First-principles data

## amorphous La2Si2O7, reaction La-O + HBr → La-Br + H-O of one molecule with one La-O bond, at one 2.52 Å bond picked as typical, with the attacked La bonded to 8 O, and the leaving O to 1 Si and 3 La at angles of 96°, 113° and 125° to the bond, before the molecule comes
r2SCAN+rVV10 results
remark: a learned potential made the glass
partial charge of the attacked lanthanum from Bader analysis: 2.25 e
Bader charge of the leaving oxygen: -1.56 e

## La<sub>2</sub>O<sub>3</sub> (amorphous), reaction La-O + CH3OH → La-OCH3 + H-O of one molecule with one La-O bond, molecule-free reference at a typical 2.41 Å bond, attacked La 6-fold coordinated by O, leaving O bound to 4 La at 95°, 98° and 110° to the bond
r2SCAN+rVV10 results
remark: a learned potential made the glass
partial charge of the attacked lanthanum from Bader analysis: 2.06 e
Bader charge of the leaving oxygen: -1.40 e